Computed values

At the HSE06 on r²SCAN geometries level, SiGe:Tl (F-43m, [Tl] = 1.5×10²¹ cm⁻³, 6.25% of the Si sublattice) (ordered alloy, periodically repeated neutral dopants, lattice constants fixed at the undoped r2SCAN values, no SOC) (remark: this method missed its lab check) shows an optical effective mass (undoped host with as many holes in rigid bands) of 0.349 m_e and a unscreened plasma energy (undoped host with as many holes in rigid bands) of 2.41 eV.
At the DFT-r2SCAN level, heavily aluminum-doped 4H-SiC (P6_3mc) with 1.56% silicon-site substitution (7.6×10²⁰ cm⁻³) (ordered neutral h-site dopants, 4 C neighbors, undoped-host lattice (r2SCAN), site sym. 3m, w/o SOC) (remark: the same calculation in HSE06 missed its lab check; another form is close in energy, and other methods may prefer it) shows an optical effective mass (undoped host with as many holes in rigid bands) of 1.10 m_e and a unscreened plasma energy (undoped host with as many holes in rigid bands) of 0.972 eV.